Calculated properties

Within r2SCAN, N on O's site next to Zr on Si's site in α-quartz SiO2 [P3221] (in its lowest form at each charge) (remark: the pair may not be bound; depends on the cell's size; not checked against measurements) is found to have a ∂(ε(+1/0) − E_VBM)/∂P of 77 meV/GPa and a pressure coefficient of the (+1/0) transition level relative to the conduction band, as depth below the CBM of 16 meV/GPa.
(001) cleavage of P [No. 64] (A17-type lattice (a < c < b), cut across a 0.76 Å gap between atomic planes) was studied in rev-vdW-DF2 on rescaled r2SCAN+rVV10 geometries (remark: not checked against measurements; may be of another magnetic state), where its relaxed cleavage energy (sum over both faces, 1×1 cell) equals 1.802 J/m^2, its ideal work of separation W_sep to create two unrelaxed surfaces equals 1.891 J/m^2 and its σ_max in rigid decohesion (estimated at the r2SCAN+rVV10 peak-traction opening) equals 10.5 GPa.
Within HISS, N on O's site near the interface of amorphous Al2O3 on amorphous InGaZnO4 (1.4 Å into the amorphous Al2O3 from interface 2, at a site bonded to 3 Al, Fermi level at the VBM of amorphous InGaZnO4, against N2 molecules and O2 molecules) (remark: one site in one model; not checked against measurements) is found to have a formation energy of the defect with charge q = +1 of 4.51 eV, a formation energy of the defect with charge q = 0 of 5.55 eV and a formation energy of the defect with charge q = -1 of 8.44 eV.
One impact of a neutral 50 eV Ar atom on initially bare Si(100), with buckled dimers (p(2×2)), after adding 13.5 F per nm² (incident at 55° from the normal, on a line that passes 1.98 Å from F 1.0 Å above the top and 0.81 Å from F 0.9 Å above the top, slab at 0 K, depths below the host's highest atom, negative above it) was studied in r2SCAN molecular dynamics (remark: the slab is thin for this impact; one trajectory, not a mean), where its projectile depth position (t = 26.2 fs) equals -1.91 Å, its projectile depth position (t = 30.9 fs) equals -1.61 Å, its projectile depth position (t = 44.8 fs) equals -1.32 Å, its projectile depth position (t = 72.6 fs) equals -2.19 Å, its projectile depth position (t = 92.5 fs) equals -2.92 Å and its projectile depth position (t = 122.6 fs) equals -4.09 Å.